Computed values

compound & symmetry & system & functional & result \\
\hline
HfPdCu & P4/nmm & silver dopant on a palladium site, site fraction 1/8 & DFT (PBEsol) & density of states within about 0.4 eV of the Fermi level 0.333 states/eV per atom \\
Al$_{3}$N$_{2}$P & Cm & - & evGW0@r2SCAN & theoretical widest gap near the Fermi level 1.368 eV; theoretical gap between filled and empty levels 1.368 eV \\